DFT results

Ti₈Fe₂ZnCd (space group I4/mmm) was studied in PET-OMat-S (machine-learned potential) (remark: without LO-TO splitting), where its ω_max(Γ) equals 330 cm^-1.
Experiment gives FePd3 (Cu3Au type, Pm-3m) a saturation moment per atom of 1.09 μB (0 K, ordered state). Within WC, FePd₃ (space group R3̄m) is found to have a magnetization M of 1.05 Bohr magnetons per atom.
Within OFR2, Sr₄MnCuO₆ (space group C2/m) is found to have a magnetization M of 0.33 Bohr magnetons per atom.
Within DFT (PBEsol), SrGa3 (space group R-3m) is found to have an enthalpy of formation of -0.36 eV atom⁻¹.
Within PET-MAD-S 1.6 (machine-learned potential), MgZr₂Sn (space group P4/mmm) is found to have a single-crystal elastic constant C44 of 64.90 GPa, a Poisson's ratio (Hill) of 0.301, an isotropic aggregate VP of 4.717 km s⁻¹, a polycrystalline transverse sound velocity of 2.517 km s⁻¹ and a θD from elastic constants of 300.1 K.
Within DFT (PBEsol), Pt₂PdCu₃ (space group P4/mmm) is found to have a bulk modulus K of 212 GPa.
Within DFT-LDA, GaAlNP (space group P3m1) is found to have a volume per atom of 14.8 Å3/atom.
Within DFT-LDA, Hg5Se4Te (space group R-3m) is found to have a calculated band gap Eg of 0.00 eV.
Ta₄CN₃ (space group Pmm2) was studied in DFT (PBEsol), where its electrical resistivity at 300 K equals 23.6 μΩ-cm.
Ba2SnNbO6 (space group Fm-3m) was studied in MACE-MPA-0 (machine-learned potential), where its volume per atom equals 14.9 Å3/atom.
Within hybrid DFT (HSE06), Y₂CuAl₃ (space group Cm) is found to have a density of states within about 0.2 eV of the Fermi energy of 0.533 states/eV per atom, a Hill-averaged shear modulus GH of 54.93 GPa, a Young's modulus E in the Hill approximation of 133.4 GPa, a Poisson's ratio (Hill) of 0.214, an isotropic aggregate VP of 5.885 km s⁻¹ and a polycrystalline transverse sound velocity of 3.549 km s⁻¹.
Within DFT (PBEsol), Mg2ZnO3 (space group P-3m1) is found to have a maximum phonon frequency at Γ (simulation cell) of 610.8 cm^-1.
Within SevenNet-l3i5 (machine-learned potential), Ni₅Pd (space group R32) is found to have a lowest Γ-point phonon frequency excluding acoustic modes (imaginary reported as negative) of 114.1 cm^-1.
Within DFT (r2SCAN), In₂AlGaS₄ (space group Cm) (ε_biax = -0.5% in the (010) plane) (remark: without LO-TO splitting) is found to have an ω_max(Γ) of 470 cm^-1.
Within hybrid DFT (HSE06), Sr₃Zn₃BiAs₂H₃ (space group R3) (at p = 2.5 GPa) is found to have a lowest Γ-point phonon frequency excluding acoustic modes (imaginary reported as negative) of 72.28 cm^-1.
Within MACE-MPA-0 (machine-learned potential), CuAsS (space group P3̄m1) is found to have a lowest Γ-point phonon frequency excluding acoustic modes (imaginary reported as negative) of 48.94 cm^-1.